Simulation summary

diamond cubic silicon, monovacancy ($\mathrm{V_{Si}}$), charge +1, spin 1/2, about D2d symmetry, nucleus: Si with 4 Si at 2.35 to 2.39 Å, 3.9 Å from the atom with the most spin, mean of 8 alike by HSE (remark: the ground state is unsure; may not be the lowest state of this charge; not fully relaxed; not the lowest state that a search found) => spin density integrated over the atom's Voronoi cell 0.015 electrons, spin-up minus spin-down s occupation in the atom's PAW sphere 0.001 electrons, site-projected net spin of p character (PAW sphere) 0.006 electrons
β-silicon nitride (P6$_3$/m), Mg–H defect pair ($\mathrm{Mg_{Si}}$–$\mathrm{H_{i}}$), charge 0, spin 1/2, about Cs symmetry, nucleus: Si with 4 N at 1.73 to 1.74 Å, 3.33 Å from the atom with the most spin, mean of 2 alike by r2SCAN on HSE06 geometries => spin density integrated over the atom's Voronoi cell 0.001 electrons
baddeleyite-type hafnia, Al–N defect pair ($\mathrm{Al_{Hf}}$–$\mathrm{N_{O}}$), charge +3, spin 1/2, on the O site with 3 Hf at a mean 2.08 Å, about C1 symmetry, nucleus: Hf with 7 O at 2.05 to 2.29 Å, 3.21 Å from the atom with the most spin by DD-PBE0 on HSE06 geometries => spin density integrated over the atom's Voronoi cell 0.011 electrons
4H-SiC (P63mc), F on C's site next to interstitial O, 4H polytype, charge 0, spin 1/2, on the quasi-cubic site of C, about Cs symmetry, nucleus: C with 4 Si at 1.87 to 1.89 Å, 4.54 Å from the atom with the most spin, mean of 2 alike by r2SCAN on HSE06 geometries (remark: probably depends on the cell's size) => spin density integrated over the atom's Voronoi cell 0.007 electrons